Simulation summary

Nb4InC3 (P63/mmc), +1.6% uniaxial strain along [0001] | GGA-PBEsol | computed band gap 0.00 eV
Au4NF (P-43m, cubic) | PBE+D3(BJ) | computed band gap 0.00 eV